Calculated properties

## NaIO2Br2 (Cmcm)
SevenNet-0 (machine-learned potential) results
remark: doubtful: it relaxed to a cell whose proportions differ from the given one's by over 8%
bulk elastic modulus: 12 GPa

## scandium aluminate (R-3)
DFT (LDA) results
density ρ: 4.098 g/cm3
mean distance to the closest neighbouring atom: 1.902 Å
a: 4.987 Å
length of lattice vector c: 13.54 Å
average distance from the Al site to its 6 nearest neighbors: 1.916 Å
expt.: ScAlO3 (perovskite, Pnma): density 4.28 g/cm³

## W4SeS7 (R3m), (0001) plane strained biaxially by +1%
PBE+D3(BJ) results
remark: without LO-TO splitting
top zone-centre optical mode: 422 cm^-1

## SnF2 (P41212), +2% biaxial strain in the (110) plane
PBEsol0 results
calculated VBM–CBM gap: 4.9 eV

## ScHf3Al12 (P4mm), uniaxial strain ∥ [001]: -3%, transverse dimensions constant
DFT-PBE results
mean distance to the closest neighbouring atom: 2.825 Å
shortest Sc nearest-neighbour distance: 2.815 Å
maximum distance from Sc to its first-shell neighbors: 2.961 Å

## ZrPb2O (Cmmm)
AM05 results
electronic density of states near the Fermi level (within about 0.2 eV): 0.621 states/eV per atom

## fluorite TiO2 (Fm-3m)
GW (G₀W₀@PBEsol) results
calculated smallest valence-to-conduction band gap at the same k-point: 2.995 eV
expt.: TiO2 (anatase, I41/amd): smallest direct gap 3.5 eV

## HZO (Pc), pressurized to 16 GPa
DFT-PBE results
volume per atom: 11 A^3/atom